Simulation summary

- 2H-WSe2 [P63/mmc], vacancy of W next to interstitial H, 2H polytype, at the measured lattice, charge +1, atom: Se with 2 W at 2.46 to 2.55 Å, 2.6 Å from the defect: PBEsol ΔSCF on r2SCAN geometries (remark: such values missed their lab check, which had only other elements; the ground state's spin is unsure; less sure, as charge may have moved towards the hole) Se 3d binding energy shift with respect to the pristine bulk -0.72 eV
- zinc-blende ZnSe [F-43m, cubic], defect pair of a vacant selenium site and a substitutional indium impurity at the zinc site, charge +1, atom: Se with 3 Zn at 2.43 to 2.47 Å and 1 In at 2.84 Å, 2.8 Å from the defect: HSE06 ΔSCF on r2SCAN geometries (remark: such values missed their lab check, which had only other elements) Se 3d binding energy shift with respect to the pristine bulk 0.05 eV
- 1L WSe2 covered by amorphous HfO2, Se atom (bonded to 3 W at 2.52 to 2.53 Å; 3.0 Å from the defect's centre; 1.5 Å into the monolayer WSe2 from the interface) at an O dangling bond (backed by one Hf) (charge -1; 1.0 Å into the amorphous HfO2 from the interface) in a stack: PBEsol ΔSCF on HSE06+D3(BJ) geometries (remark: atoms' shifts narrowly missed their lab check; one small model of the interface) ΔE_B(Se 3d) relative to the mean defect-free monolayer WSe2 line -0.29 eV, initial-state part of the Se 3d shift (relative to the mean line inside the monolayer WSe2 without the defect) -0.26 eV, final-state (screening) part of the Se 3d shift (relative to the mean line inside the monolayer WSe2 without the defect) -0.03 eV